crystal, system, theory, remark, transition level above valence band of amorphous InGa3Zn2O8 (+2/-2) [eV]
near-interface Zn_Hf in an a-HfO2/a-InGa3Zn2O8 stack, "1.3 Å into the amorphous HfO2 from interface 2, at a site bonded to 6 O", TASK, one site in one model; involves a charge at which the stack's own anions bond to each other; not converged with the cell's size; the same calculation in HSE06 missed its lab check, 0.35